DFT results

(1 1 0)-oriented Al2Ru surface in Fm-3m, #225, 10.2 Å film by GGA-PBEsol → DOS within ~0.2 eV of EF 0.450 states/eV per atom
(0 0 1)-oriented m-hafnium dioxide surface, 5.2 Å film by DFT-LDA → ionisation energy 7.46 eV
Ru2RhCo2 in R3m by PET-OMat-S (machine-learned potential) → formation energy 0.15 eV per atom
Sc2Sn2O7 in Fd-3m, #227, neutral scandium monovacancy (VSc), 44-atom cell by GGA-PBEsol → average nearest-neighbor outward relaxation at the defect site 0.215 Å, largest displacement of a host atom 0.347 Å
(0 0 1)-oriented Cs3HF2 surface in Immm, #71, 19.2 Å film by PBEsol+D3(BJ) → electron affinity (EA) 0.69 eV
(1 1 0)-oriented MgLaAuAl surface in F-43m, #216, 10.2 Å film by revPBE (remark: doubtful: it includes the strain energy of another functional's geometry) → specific surface energy 0.71 J/m²
Hf3CN2 in P-3m1, #164, substitutional boron impurity at the nitrogen site (BN), 1 in 8 by r2SCAN meta-GGA → DOS within ~0.4 eV of EF 0.214 states/eV per atom
Mn2Sb (dimanganese antimonide) in P4/nmm, #129 by GGA-PBEsol (remark: not the ground state) → atomic volume 15.4 Å3/atom